Computed values

## (1 1 0) full-Heusler LiPd2Ge surface, 8.5 Å thick film
DFT-PBEsol results
surface energy: 1.0 J/m^2

## Heusler Ni2MnSn (Fm-3m), (110) surface, 8.4 Å film
RPBE results
remark: doubtful: it includes the strain energy of another functional's geometry
surface energy: 1.2 J/m^2

## MgSiO3 (C2/m), (001) surface, 22.2 Å film
DFT-PBE results
surface energy: 1.5 J/m^2

## Mo-Pt compound MoPt2 (Immm), (0 0 1) facet, 4.2 Å thick film
SevenNet-l3i5 (machine-learned potential) results
surface energy: 2.1 J/m^2

## indium aluminum antimonide InAl2Sb3 (I-4m2), (1 0 0) facet, 8.9 Å thick film
r2SCAN+D4 results
remark: doubtful: it includes the strain energy of another functional's geometry
surface energy: 0.6 J/m^2

## (11-20) Al3P2As surface (P3m1), 7.8 Å thick film
MACE-MPA-0 (machine-learned potential) results
surface energy: 0.7 J/m^2

## copper antimonide Cu2Sb (P4/nmm), (0 0 1) facet, 6.1 Å thick film
DFT-PBE results
surface energy: 0.4 J/m^2

## Ge3C (P3m1), (11-20) surface, 5.5 Å film
optB88-vdW results
remark: doubtful: it includes the strain energy of another functional's geometry
surface energy: 0.5 J/m^2

## Ru-Co-Ni compound Ru2CoNi (Pmmm), (1 1 0) facet, 8.4 Å thick film
DFT (r2SCAN) results
remark: doubtful: it includes the strain energy of another functional's geometry
surface energy: 2.3 J/m^2

## (11-20) CdMgSSe surface (R3m), 4.2 Å thick film
DFT (LDA) results
remark: doubtful: it includes the strain energy of another functional's geometry
surface energy: 0.5 J/m^2

## W-Pt compound WPt3 (I4/mmm), (1 0 0) facet, 5.9 Å thick film
PET-OMAD-S (machine-learned potential) results
surface energy: 2.6 J/m^2

## rock-salt TiC (Fm-3m), (001) surface, 12.9 Å film
DFT (r2SCAN) results
surface energy: 1.8 J/m^2
experiment: TiC (Fm-3m): mean surface energy 1.19 J/m² (face)

## (11-20) TaSiC2 surface (R3m), 8.0 Å thick film
PET-MAD-S 1.6 (machine-learned potential) results
surface energy: 2.2 J/m^2

## (1 0 0) SiO2 surface (I4_1/amd), 5.3 Å thick film
non-SCC DFTB (tight binding) results
surface energy: 0.8 J/m^2
experiment: SiO2 (amorphous, fused silica): mean surface energy 0.3 J/m² (approximate, solid-vapour)

## indium iodide InI (Cmcm), (0 0 1) facet, 14.1 Å thick film
DFT-PBEsol results
surface energy: 0.2 J/m^2

## CrB-type CaSi (Cmcm), (001) surface, 7.7 Å film
DFT-PBE results
surface energy: 0.9 J/m^2

## tungsten tantalum oxide WTaO4 (P-42_1m), (1 0 0) facet, 9.9 Å thick film
DFT (r2SCAN) results
remark: doubtful: it includes the strain energy of another functional's geometry
surface energy: 1.3 J/m^2

## calcium chloride CaCl2 (Fm-3m), (1 1 1) facet, 7.6 Å thick film
SCAN results
remark: doubtful: it includes the strain energy of another functional's geometry
surface energy: 0.2 J/m^2

## manganese tungsten oxide MnWO4 (P2/c), (0 0 1) facet, 10.0 Å thick film
DFT-PBEsol results
surface energy: 1.1 J/m^2

## (0 0 1) alpha-cristobalite GeO2 surface, 5.4 Å thick film
DFT-PBEsol results
surface energy: 1.6 J/m^2

## FeTeSe (Pmn21), (100) surface, 9.3 Å film
DFT (r2SCAN) results
remark: doubtful: it includes the strain energy of another functional's geometry
surface energy: 1.1 J/m^2

## GeC5 (P3m1), (11-20) surface, 4.1 Å film
SCAN results
remark: doubtful: it includes the strain energy of another functional's geometry
surface energy: 1.5 J/m^2

## (0 1 0) monoclinic Cu2SnS3 surface, 5.7 Å thick film
PBE+D3(BJ) results
remark: doubtful: it includes the strain energy of another functional's geometry
surface energy: 0.7 J/m^2

## Rh-Cu-Al compound RhCuAl4 (I422), (1 0 0) facet, 8.9 Å thick film
DFT-PBEsol results
remark: doubtful: it includes the strain energy of another functional's geometry
surface energy: 1.9 J/m^2

## (10-10) Zr3CN2 surface (P-3m1), 8.5 Å thick film
SevenNet-0 (machine-learned potential) results
surface energy: 2.2 J/m^2

## HfTi3N4 (P4/mmm), (110) surface, 6.5 Å film
PET-OMAD-S (machine-learned potential) results
surface energy: 1.3 J/m^2

## K4ZnCSe (R3m), (11-20) surface, 11.1 Å film
DFT-PBEsol results
remark: doubtful: it includes the strain energy of another functional's geometry
surface energy: 0.3 J/m^2

## cadmium indium aluminum oxide CdInAlO4 (R3m), (11-20) facet, 5.0 Å thick film
DFT-PBE results
surface energy: 0.9 J/m^2

## Co-Ni compound CoNi (R-3m), (11-20) facet, 4.9 Å thick film
MEAM (force field) results
surface energy: 2.0 J/m^2

## Al2CS (P3m1), (11-20) surface, 5.2 Å film
DFT-PBE results
remark: doubtful: it includes the strain energy of another functional's geometry
surface energy: 1.2 J/m^2

## calcium beryllium germanide CaBe2Ge2 (P4/nmm), (1 0 0) facet, 7.9 Å thick film
DFT (LDA) results
surface energy: 1.1 J/m^2

## anti-CdCl2-type Cs2O (R-3m), (11-20) surface, 6.2 Å film
DFT (r2SCAN) results
surface energy: 0.2 J/m^2